compound	symmetry	method	result
MgZr2Ti	P4/mmm	r2SCAN	absorption of a small sphere in water (400 to 700 nm) 13 μm²/μm³; absorption of a small sphere in water (700 to 1350 nm) 3.4 μm²/μm³
Y3Pd2Si3	Cmcm	r2SCAN	states at the Fermi level 0.30 per eV per atom
Cd5MnBr12	C2/m	r²SCAN+U+rVV10	energy of formation -1.08 eV per atom
Hf2 O5 S2 Y2	No. 139	r²SCAN shifted to the HSE06 gap	refractive index at long wavelengths 2.18; electronic permittivity 4.74; refractive index at 589 nm 2.24; birefringence at long wavelengths 0.000; birefringence at 589 nm 0.006; Abbe number 25
Fe5 V4 W1	No. 123	r2SCAN	permittivity at 633 nm (ε1) 0.96; permittivity at 633 nm (ε2) 18
C2 Mg1 O6 Tl2	No. 148	r²SCAN+rVV10	electrons per atom (filled shells, O 2p) 4.8; band centre from the valence band top (filled shells, O 2p) -3.82 eV
Ca3 Sn5	No. 63	r2SCAN	resistivity times mean free path along worst axis 38.6 ×10⁻¹⁶ Ω m²
La3 Pd2 Ru1	No. 65	r2SCAN	unscreened plasma energy of free electrons 3.50 eV; least unscreened plasma energy over polarisations 3.25 eV; lowest plasmon 10.87 eV; plasmonic quality −ε1/ε2 at 633 nm 0.04; sunlight absorbed by an opaque piece 42 %; daylight through a 10 nm film 23 %
Ca1 Cs2 F12 Zn3	No. 166	r2SCAN	states at the Fermi level per eV per atom of its element (Ca 3d) 0.018; states at the Fermi level per eV per atom of its element (Zn 3d) 0.50; states at the Fermi level per eV per atom of its element (F 2p) 0.28
Ba2PaSb3	C2/m	HSE06	calculated band gap 0.97 eV
Ca1 O8 V2 Zr1	No. 119	HSE06	calculated band gap 3.98 eV
Ag3 Ga2 Mg1	No. 65	r2SCAN	permittivity at 633 nm (ε1) -19; permittivity at 633 nm (ε2) 19
Mo1 O6 Sr3	No. 1	r2SCAN	nearest neighbours (Mo–O) 1.83 Å; nearest neighbours (Sr–O) 2.34 Å
CrZn3	Cmcm	r2SCAN	mean Bader charge (Cr) 0.58 e; mean Bader charge (Zn) -0.19 e
Cu6 Ga4 Sr1	No. 187	r2SCAN	mean Bader basin volume (Sr) 17.6 Å³; mean Bader basin volume (Cu) 14.6 Å³; mean Bader basin volume (Ga) 16.1 Å³
Au1 In4 La1	No. 63	r2SCAN	reflectance (450 nm) 63 %; reflectance (550 nm) 63 %; reflectance (633 nm) 64 %; reflectance (650 nm) 64 %
Cr2 F11 K1 Ra2	No. 139	r²SCAN+U	electron density of states mass 4.4 m_e; effective density of conduction states at 300 K 2.3e+20 per cm³; distance to the next conduction band of its spin 0.20 eV; hole density of states mass 22 m_e; effective density of valence states at 300 K 2.5e+21 per cm³; distance to the next valence band of its spin 0.01 eV
C1 Co1 Ni1 Sc2	No. 123	r2SCAN	net moment 0.26 μB per atom
AgPdO2	Pmna	r2SCAN	energy of formation -0.39 eV per atom
ZrOsAs	P-62m	r2SCAN	permittivity at 633 nm (ε1) 11; permittivity at 633 nm (ε2) 21
Co1 Rh1 W2	No. 123	r2SCAN	sizes of spin moments (with spin-orbit coupling, Co) 1.43 μB
C1 Mg2 Ni4	No. 141	r2SCAN	states at the Fermi level per eV per atom of its element (Ni 3d) 0.62; states at the Fermi level per eV per atom of its element (C 2p) 0.47
As1 Ge1 Ni1 O6	No. 163	HSE06	sizes of the largest moments within atomic spheres (Ni) 1.91 μB; sizes of the largest moments within atomic spheres (O) 0.17 μB
Sr3Au4P2	C2/m	r2SCAN	interband ε2 (0.5 eV) 4.9; interband ε2 (0.75 eV) 3.4; interband ε2 (1 eV) 3.0; interband ε2 (1.25 eV) 3.6; interband ε2 (1.5 eV) 4.9; interband ε2 (2 eV) 15